{"formula": "diamond cubic Si", "case": "Pt_{Si}–F_{i} center, charge 0, spin 1/2, about Cs symmetry, nucleus: Pt with 4 Si at 2.25 to 2.35 Å, part of the defect and with the most spin", "xc": "r2SCAN on HSE06 geometries", "remark": "transition-metal guests' couplings missed their lab check; sensitive to the k-mesh; much of the isotropic part may be the PAW potential's error; the orbital term is left out, and may be large; in a test radical the isotropic part was over 25% off the all-electron value", "isotropic ¹⁹⁵Pt hyperfine coupling a [MHz]": -477}
{"formula": "alpha-quartz SiO2", "sg": "P3_221", "case": "Pt_{Si} center, charge +1, spin 1/2, about C2 symmetry, nucleus: Pt with 4 O at 1.83 to 1.89 Å, part of the defect and with the most spin", "xc": "r2SCAN on HSE06 geometries", "remark": "transition-metal guests' couplings missed their lab check; the ground state is unsure; much of the isotropic part may be the PAW potential's error; the orbital term is left out, and may be large; in a test radical the isotropic part was over 25% off the all-electron value", "isotropic ¹⁹⁵Pt hyperfine coupling a [MHz]": -507}